1. K2TlBiI6 (R3): r²SCAN+rVV10 heat of formation -1.00 eV/atom
2. monoclinic FeZr2Hf (C2/m): r2SCAN heat of formation 0.00 eV/atom